Computed values

compound  system  method  remark  core-level C 1s binding-energy shift (relative to C bonded to H and 2 C in gaseous Hacac) [eV]  initial-state part of the C 1s shift (relative to C bonded to H and 2 C in gaseous Hacac) [eV]  final-state (screening) part of the C 1s shift (relative to C bonded to H and 2 C in gaseous Hacac) [eV]
dried amorphous SiO2, with strained, exposed Si and 1.4 free OH per nm²  C atom (bonded to H and 2 C) of intact adsorbed acetylacetone (enol), coverage 0.69 per nm²  r2SCAN ΔSCF on r2SCAN+rVV10 geometries  not checked against measurements; one small patch, and a learned potential made the glass; the surface is metastable, as it has a lower form; at best metastable, as a reacted form is lower  0.96  1.77  -0.81